Simulation summary

Crystal  Symmetry  System  Theory  Remark  Result  experimental value
trigonal SiSb4Se7  P-3m1  on the lattice of SiBi4Se7  DFT-HSE06  doubtful  theoretical direct band gap 0.535 eV  -
monoclinic In4SiS4  Cc  +1% uniaxial strain along [010]  DFT-PBEsol  -  theoretical direct band gap 0.683 eV  -
RbLaSe2  R-3m  -  M11  -  theoretical direct band gap 7.919 eV  -
tetragonal Na2MnSiSe4  P-4  +0.5% biaxial strain in the (100) plane  DFT-HSE06  -  theoretical direct band gap 2.918 eV; largest atomic spin magnetic moment 4.423 μ_B  -
monoclinic PbGe3SSe3  Cm  -  HISS  -  theoretical direct band gap 1.111 eV  -
wurtzite CdS  -  +1% uniaxial strain along [1-100]  DD-r2SCANH  -  theoretical direct band gap 2.520 eV  unstrained CdS (P63mc): band gap = 2.45 eV (298 K)
trigonal InAl5As4P2  P3m1  at 4 GPa  DFT-HSE06  -  theoretical direct band gap 2.628 eV; 50th-percentile optical transition energy 5.596 eV  -
hexagonal RbLiWO4  P6_3  on the lattice of RbLiCrO4  GW (G0W0@HSE06)  -  theoretical direct band gap 7.404 eV  -